Simulation summary

KGe2H in P3m1; r²SCAN; net magnetic moment 0.00 μB per atom
double perovskite Ba2BiLuO6; r²SCAN, of the electrons alone, at long wavelengths; refractive index 2.140; birefringence 0.000
tetragonal Sc-Mg-Ru compound Sc2Mg3Ru in P4/mmm; isotropic Eliashberg theory in PBEsol; superconducting temperature by isotropic Eliashberg theory 0.0 K
Li3SrAg2 in P6/mmm; r²SCAN; density 4.07 g/cm³; energy above competing phases 12 meV/atom; cohesive energy 2.21 eV/atom; states at Fermi level 0.41 per eV per atom